compound & space group & method & result \\
\hline
ordered Mg$_{0.8}$Cd$_{0.2}$O & C2/m, monoclinic & GGA-PBEsol & bulk modulus 154 GPa \\
BiInS$_{3}$ & P2$_{1}$/m, monoclinic & r2SCAN meta-GGA & volume 25.8 Å³/atom \\
HgIn$_{4}$P$_{4}$Se & R3m, rhombohedral & GGA-PBEsol & volume 26.0 Å³/atom \\
BaSrNi4 & Immm & HSE06 hybrid DFT & lowest zone-centre optic mode frequency (negative when imaginary) 73.37 cm-1 \\